bare Si(100), with buckled dimers (p(2×2)), one impact of a neutral 35 eV Ar atom, incident along the normal, on a line that passes 1.79 Å from Si at the top and 0.84 Å from Si 1.4 Å below the top, slab at 0 K | r2SCAN+rVV10 on r2SCAN geometries (remark: not checked against measurements; not converged with the k-mesh; one trajectory, not a mean) | ΔE from the pre-impact slab and free projectile to the relaxed slab and everything that left it, at rest: 6.74 eV